orthorhombic pentatantalum trisilicide (Ta5Si3) [Fmmm], Cu substituting for Si (10-fold site), on 1 of 12 sublattice sites
functional: GAM
remark: doubtful: it includes the strain energy of another functional's geometry
substitution energy E_sub: 2.61 eV

Ta3Te2 [I4/mmm], sheet, 1 layer
functional: r2SCAN+rVV10
remark: doubtful
E_vac − EF: 3.75 eV